DFT results

- tetragonal BaIr₂BP (space group I4mm): OFR2 volume per atom 18 Å³ per atom
- rhombohedral titanium tantalum vanadium nitride TiTa₃V₂N₆ (space group R32): HSE06 hybrid DFT volume per atom 10 Å³ per atom